Calculated properties

Crystal; Symmetry; System; Method; Remark; Result
gas-phase dissociative electron attachment e⁻ + SbCl2(OMe) → SbCl2⁻ + OCH3; -; -; PBE0-D3(BJ)//ωB97X-D3(BJ); "not checked against measurements; a ground state's spin is unsure"; thermochemical threshold E_th(0 K) 1.14 eV
Pca2_1 HfO2 (001) slab in vacuum (6 cation layers); -; polar c axis, 1×2 cell, 2 OH⁻ on the P+ face and 2 H⁺ on the P− face, 2 Nd_Hf + 1 V_O per 52 Å² cell, Nd in the outermost cation layer of the P+ face; one-shot HSE06 on r2SCAN+rVV10 orbitals and geometries; "the same calculation in r2SCAN+rVV10 missed its lab check; the doped film is only metastable with the dopants in the middle"; segregation energy from the film's middle (negative if favorable) -0.508 eV per Nd
Al substituting for Ni at the asymmetric 35.4° grain boundary (1 -4 1)/(-11 -4 5) (Σ27) in CsCl-type NiAl; -; lowest arrangement found, 7.66 antisite atoms per nm²; PBEsol + Landauer transport; "the same calculation in r2SCAN missed its lab check on pure metals' clean boundaries; may depend on the cell's size"; "specific resistance 1.16 fΩ m²; average electron reflection coefficient, incident from the (1 -4 1) grain 53.6 %; average electron reflection coefficient, incident from the (-11 -4 5) grain 54.7 %; Landauer G/A 0.4674 ×10¹⁵ S/m²"
Si(111) with one H bonded to every outermost Si atom; -; "etch step (*Si)2SiF2 + HF(g) + HF(g) → (*Si)SiF3 + *SiH + HF(g) (HF breaking the Si-Si back bond, with a second HF as the proton's relay; once the site has reacted with 1 HF), surface unit cell of 1.15 nm²"; RPBE//r2SCAN+rVV10; not checked against measurements; "ΔE_co-ads of the two molecules prior to reaction (negative means binding) -0.27 eV; ΔE_rxn (separated reactants → separated products) -0.74 eV; reaction energy from the separated reactants to the adsorbed products, before desorption -0.75 eV; desorption energy (E_des) of the gas-phase product 0.01 eV"
substrate-free Hf0.5Zr0.5O2 film 3 cation layers thick, cut parallel to the (111) plane of the non-polar Pbcn crystal; -; indexed with a = 4.9 Å, b = 5.7 Å, c = 5.2 Å, alternating Hf/Zr layers, no adsorbates; one-shot HSE06 on r2SCAN+rVV10 orbitals and geometries; "not checked against measurements; it may have no barrier to the lower form; only metastable; the k-mesh can miss a band edge"; "ionisation energy I measured to the upper of the slab's two vacuum levels 7.80 eV; ionization energy of the surface with the lower vacuum level 7.71 eV; electron affinity of the surface with the higher vacuum level 2.27 eV; electron affinity χ at the face with the lower vacuum level 2.18 eV; theoretical bandgap energy (counting any surface states) 5.53 eV"
a-InGaZnO4 obtained at a quenching rate of 3 K ps⁻¹; -; O atom (bonded to 1 In, 1 Ga and 1 Zn at 1.83 to 2.07 Å), pristine structure from quench run 8; DFT (r2SCAN); "such values missed their lab check; a learned potential made the glass; the sign means little, as η is near 1"; "¹⁷O quadrupolar coupling constant C_Q 2.99 MHz; asymmetry parameter η of the electric field gradient tensor 0.94"
H interstitial in a TiN(001)/amorphous HfO2/TiN(001) stack containing 5.2 additional O per nm²; -; 9.9 Å off the electrode's outermost plane at interface 1, located in a-HfO2, 8.6×10¹³ per cm²; DFT (r2SCAN); "one site in one model; includes a wider rearrangement of the stack; only one void was searched; not checked against measurements"; E_f at the electrode's E_F (H2 molecule reference) -0.50 eV
GaN (gallium(III) nitride); -; fluorine–phosphorus complex (F_N–P_N), charge 0, atom: P with 4 Ga at 2.22 to 2.28 Å, part of the defect; PBEsol ΔSCF on r2SCAN geometries; such values missed their lab check, which had only other elements; ΔE_B(P 2p) relative to P_Ga (q = +2) -5.67 eV
amorphous Ga-Zn oxide (Ga:Zn = 5:1); -; "O vacancy holding one H (charge 0; as H on metal; the missing O was bonded to 3 Ga; nearest metals Ga at 1.6 Å, Ga at 1.7 Å, Ga at 1.9 Å, Zn at 3.2 Å and Ga at 3.3 Å)"; DFT (r2SCAN); "not checked against measurements; a learned potential made the glass; this form is never the stable one in HSE06"; "In, Ga and H hyperfine-induced ESR width (SD of the full spectrum about its centre) 71.5 mT; second-moment width √M_2 of the full In, Ga and H ESR hyperfine envelope omitting the nucleus with the largest share of M_2 29.0 mT; participation ratio P of the spin distribution (~170-atom cell, whole cell = 1) 0.045"
reaction Ta(N(CH3)2)5* + H* → Ta(N(CH3)2)4* + HN(CH3)2* on Si-terminated TaSi2(10-12); -; -; optB88-vdW//rev-vdW-DF2; "the same calculation in rev-vdW-DF2 missed its lab check; the saddle is only one stage's, and another may be higher; DFT didn't follow the whole path"; activation energy E_a (reference: reactants adsorbed separately) 0.56 eV
wurtzite InN; P63mc; Sn on In's site, charge +1; DFT (r2SCAN); -; Sn displacement from the ideal lattice site 0.00 Å
gaseous Ru(dmbd); -; name: (2,3-dimethylbutadiene)ruthenium; ωB97M-V without VV10//ωB97X-D3(BJ); -; dipole moment 2.13 D
SiH2I adsorbed on Si-terminated Mo5Si3(110); -; -; RPBE//rev-vdW-DF2; the same calculation in rev-vdW-DF2 missed its lab check; formation energy relative to SiH4(g), HI(g) and H2(g) -1.50 eV
SiBrCl adsorbate on NbSi2(10-12), Si-terminated; -; -; r2SCAN+rVV10//rev-vdW-DF2; the same calculation in rev-vdW-DF2 missed its lab check; formation energy (gas-phase reference states: HCl, SiH4, HBr, H2) -2.28 eV
Al3Sc; Pm-3m; free-standing 0.78 nm diameter [111] nanowire, 20 atoms per repeat, as Al15Sc5, 300 K, current along the wire; DFT (r2SCAN); "not checked against measurements; magnetic here, unlike the bulk, perhaps spuriously; another spin state competes"; "ballistic-limit conductance (chemical potential shift Δμ = -0.2 eV) 2.28 G₀; ballistic-limit conductance (chemical potential shift Δμ = -0.1 eV) 1.49 G₀; ballistic-limit conductance (chemical potential shift Δμ = +0.1 eV) 1.89 G₀; ballistic-limit conductance (chemical potential shift Δμ = +0.2 eV) 1.58 G₀"
Ga-Zn-O in the amorphous phase (Ga:Zn at. ratio 1:1); -; "11 non-hydroxyl O atoms (those within 4 Å of the defect) at interstitial H (charge +1; as a hydroxyl; nearest metals Ga at 2.4 Å, Ga at 2.4 Å, Ga at 2.9 Å, Ga at 3.1 Å and Ga at 3.7 Å)"; DFT (r2SCAN); "not checked against measurements; a learned potential made the glass; without the cell's charged background, about 0.2 eV higher per unit of positive charge"; site-averaged initial-state O 1s CLBE shift relative to the same sites without the defect 0.09 eV